Simulation summary

monoclinic CrPtGa (Cm, #8) by DFT-r2SCAN → average net Bader charge per Cr atom 0.72 e, average net Bader charge per Pt atom -1.15 e, average net Bader charge per Ga atom 0.43 e